First-principles data

## amorphous SiO2 with 4.1 OH per nm², MoCl5 adsorbed on a full inhibitor layer of (dimethylamino)trimethylsilane (bound by SiMe3(NMe2) + H* → SiC3H9* + C2H7N; 2.8 per nm²), less one molecule per cell,, 1.45 nm² cell
optB88-vdW//r2SCAN+rVV10 results
remark: not checked against measurements; one patch of a glass that a learned potential made; the slab has a lower form
molecular E_ads, negative for exothermic adsorption: -0.86 eV

## bare W(110), (cyclopentadienyl)tris(dimethylamido)hafnium adsorbed on a full inhibitor layer of isopropanol (bound by iPrOH → C3H7O* + ½ H2; 4.0 per nm²), 1.48 nm² cell
r2SCAN+rVV10 results
remark: not checked against measurements
molecular E_ads, negative for exothermic adsorption: -0.79 eV

## amorphous Si3N4 with 4.3 NH2 and 4.3 NH per nm², imidazole adsorbed, 1.16 nm² cell
optB88-vdW//r2SCAN+rVV10 results
remark: not checked against measurements; one patch of a glass that a learned potential made; the slab has a lower form
molecular E_ads, negative for exothermic adsorption: -1.00 eV

## clean (0001) surface of ruthenium, (cyclopentadienyl)tris(dimethylamido)hafnium adsorbed on a full inhibitor layer of aniline (bound by aniline → C6H6N* + ½ H2; 1.9 per nm²), less one molecule per cell,, 1.57 nm² of surface per supercell
r2SCAN+rVV10 results
remark: not checked against measurements
molecular E_ads, negative for exothermic adsorption: -2.56 eV

## clean TiN (100) facet, MoOCl4 adsorbed on a full inhibitor layer of aniline (bound by aniline → C6H6N* + ½ H2; 4.5 per nm²), 1.78 nm² of surface per supercell
optB88-vdW//r2SCAN+rVV10 results
remark: not checked against measurements; its electronic state is in doubt; the adsorbed precursor is ionized, so this holds only at about one per cell
molecular E_ads, negative for exothermic adsorption: -1.37 eV

## amorphous HfO2 with 6.7×10¹⁴ OH/cm², tetrakis(dimethylamido)hafnium adsorbed on a full inhibitor layer of chlorotrimethylsilane (bound by SiMe3Cl + H* → SiC3H9* + HCl; 2.5 per nm²), less one molecule per cell,, 1.19 nm² of surface per supercell
optB88-vdW//r2SCAN+rVV10 results
remark: not checked against measurements; one patch of a glass that a learned potential made
molecular E_ads, negative for exothermic adsorption: -1.37 eV

## bare Mo(110), MoCl5 adsorbed on a full inhibitor layer of trimethoxy(propyl)silane (bound by Si(nPr)(OMe)3 → SiC5H13O2* + CH2O* + ½ H2; 2.0 per nm²), 1.54 nm² cell
r2SCAN+rVV10 results
remark: not checked against measurements; the adsorbed precursor is ionized, so this holds only at about one per cell
molecular E_ads, negative for exothermic adsorption: -2.21 eV

## amorphous Al2O3 with 7.2 OH per nm², (dimethylamino)dimethyl(3,3,3-trifluoropropyl)silane adsorbed, 1.11 nm² cell
optB88-vdW//r2SCAN+rVV10 results
remark: not checked against measurements; one patch of a glass that a learned potential made; the slab has a lower form
molecular E_ads, negative for exothermic adsorption: -1.58 eV